[PW6B95-D3(BJ)//ωB97X-D3(BJ)] formation of PtH2(CH2CHCH2)2 from Pt(CH2CHCH2)2 and H2 by gas-phase oxidative addition (remark: the same calculation in ωB97M-V missed its lab check on activation energies): ΔH‡ (298 K, singlet path, vs. separated reactants) = 85.9 kJ/mol
[HSE06] MgO, V_Mg-H_i, lowest-energy structure taken separately for each charge (remark: not checked against measurements): formation enthalpy change ΔH_f of the defect (q = -1, E_F = E_VBM) at -1.5% hydrostatic volumetric strain = 39 meV, formation enthalpy change ΔH_f of the defect (q = -1, E_F = E_VBM) at +1.5% hydrostatic volumetric strain = -44 meV, formation energy relative to the unstrained crystal at -2% biaxial strain in the (001) plane, most stable orientation, defect charge -1, Fermi energy at the valence band edge = -52 meV, formation energy relative to the unstrained crystal at +2% biaxial strain in the (001) plane, most stable orientation, defect charge -1, Fermi energy at the valence band edge = -204 meV, change in defect formation energy at -1% strain under uniaxial stress along [110] for charge state -1, most favorable orientation, Fermi level at the VBM = -29 meV, change in defect formation energy at +1% strain under uniaxial stress along [110] for charge state -1, most favorable orientation, Fermi level at the VBM = -85 meV
[r²SCAN on HSE06 geometries] zinc-blende SiGe (F-43m), P on Si's site next to a vacancy of Si, an ordered alloy, charge 0, spin 1/2, about C1 symmetry, nucleus: Si with 4 Ge at 2.40 to 2.41 Å, 2.41 Å from the atom with the most spin (remark: the ground state is unsure; the isotropic part lacks core polarization): isotropic HFCC of ²⁹Si = -19.0 MHz, silicon-29 dipolar hyperfine coupling constant (A∥ − A_iso)/2 = -4.47 MHz
[B3LYP-D4/C-PCM with no outer waters] aqueous species VOF4²⁻, distorted square pyramidal, doublet: highest normal-mode frequency (harmonic) = 980 1/cm
[RPBE//rev-vdW-DF2] ScBr3/ScSi(010) (Sc/Si-terminated, axis convention c < a < b) (remark: the same calculation in rev-vdW-DF2 missed its lab check on binding energies; the program warned about an electronic state): ΔG of adsorption at 200 °C and a pressure of 10 Pa, harmonic adsorbate model = -1.44 eV, ΔG of adsorption at 300 °C and a pressure of 10 Pa, harmonic adsorbate model = -1.17 eV, ΔG of adsorption at 400 °C and a pressure of 10 Pa, harmonic adsorbate model = -0.89 eV
[harmonic transition-state theory on RPBE//rev-vdW-DF2] step in which adsorbed TaI5 and adsorbed AlCl2 react to give adsorbed TaI4 and adsorbed AlCl2I on Al-terminated Al3Ta(110): 300 °C reverse rate constant per site at unit coverages, log10(k/s⁻¹) = -2.0
[r²SCAN ΔSCF on HSE06 geometries] SiO2/Si3N4, Si atom (bonded to 1 O at 1.57 Å and 3 N at 1.67 to 1.89 Å; 2.5 Å from the defect's centre; 0.4 Å into the amorphous Si3N4 from the interface) at an O vacancy (charge +2; 1.4 Å into the amorphous SiO2 from the interface) in a stack (remark: atoms' shifts narrowly missed their lab check; one small model of the interface; the frozen core made Si's shifts 12% too large in test molecules): E_B − ⟨E_B⟩ for Si 2p (average taken inside the amorphous Si3N4 without the defect) = 1.92 eV
[rev-vdW-DF2 on r²SCAN+rVV10 geometries] one Mo atom on defect-free freestanding single-layer 1T-SnS2 (remark: not checked against measurements; a trap on the path costs more to leave; assumes that the spin changes freely): trans-sheet penetration energy barrier measured from the as-landed position = 0.98 eV